First-principles data

NH₃* → NH₂* + H* on Mo(110) already carrying 2.9 × 10¹⁴ (CH₃)₃CN/cm² (surface cell area 1.75 nm²) was studied in r²SCAN+rVV10//rev-vdW-DF2 (remark: the same calculation in rev-vdW-DF2 missed its lab check on clean surfaces' barriers; any barrier to entering the layer is left out), where its energy of the transition state relative to the gas-phase reactant equals -0.18 eV.
Within optB88-vdW//rev-vdW-DF2, the reaction BH2I* → BHI* + H* on Cu(111) (remark: the same calculation in rev-vdW-DF2 missed its lab check; only an estimate, as no saddle converged; a reactant or product has no intact minimum) is found to have an energy of the transition state relative to the gas-phase reactant of -0.35 eV.
Within RPBE//rev-vdW-DF2, SiCl₄* dissociation into SiCl₃* and Cl* on the Si-terminated (112) surface of tetragonal MoSi₂ with 12.1 preadsorbed O atoms per nm² (surface cell area 1.24 nm²) (remark: the layer has a lower arrangement that the search missed; the surface itself rearranges; may include a further rebuilding of the surface) is found to have an energy of the transition state relative to the gas-phase reactant of 1.63 eV and an energy of the transition state less that on the clean surface, both relative to the gas of 0.28 eV.
the PtSi(011) surface reaction SiH₃OC(CH₃)(CHC(CH₃)(O)) → SiH₂OC(CH₃)(CHC(CH₃)(O)) + H (all species adsorbed, Si termination, axes b < a < c) was studied in RPBE//rev-vdW-DF2, where its energy of the transition state relative to the gas-phase reactant equals -0.65 eV.